{"formula": "MnCu7Bi4", "sg": "Amm2", "xc": "PBE", "calculated band gap [eV]": 0.00}
{"formula": "Ta2SbAsS10", "sg": "Pm", "case": "pressure: 10 GPa", "xc": "optB86b-vdW", "calculated band gap [eV]": 0.00}